PBEsol on HSE06 geometries predicts that the barium–fluorine complex (BaHf–FO) in monoclinic hafnium oxide (space group P2_1/c, #14) (charge 0, spin 1/2, on the O site with 3 Hf at a mean 2.08 Å, about C1 symmetry, nucleus: Ba with 1 F at 2.40 Å and 7 O at 2.40 to 3.25 Å, part of the defect, 4.43 Å from the atom with the most spin) (remark: this charge is never the stable one) has a ¹³⁷Ba quadrupole coupling constant C_Q of -112 MHz and an atomic spin population (Voronoi partitioning) of 0.027 electrons.